formula & symmetry & system & functional & remark & result \\
\hline
hexagonal Re & P6$_3$/mmc & oxygen interstitial, in equilibrium with H$_2$O and H$_2$ at 1 bar each, compound phases excluded & r2SCAN+rVV10 on rescaled r2SCAN geometries & the same calculation in r2SCAN missed its lab check on heats of solution & log₁₀ solubility of O (O/host atomic ratio) at 100 °C -33.2; log₁₀ solubility of O (O/host atomic ratio) at 400 °C -19.4; log₁₀ solubility of O (O/host atomic ratio) at 800 °C -12.9 \\
cubic TiC & Fm-3m & oxygen interstitial, O pushes one C aside and takes its lattice position, O$_2$ atmosphere at 1 bar, barring compound formation & PBEsol on rescaled r2SCAN geometries & not checked against measurements; beyond the dilute limit, so only a formal value & log₁₀ solubility of O (O/host atomic ratio) at 100 °C 13.2; log₁₀ solubility of O (O/host atomic ratio) at 400 °C 5.5; log₁₀ solubility of O (O/host atomic ratio) at 800 °C 2.1 \\
W2C & P-31m & interstitial O, under 1 bar of O2, if no compound forms & r²SCAN & not checked against measurements & log₁₀ solubility of O (O/host atomic ratio) at 800 °C -2.8 \\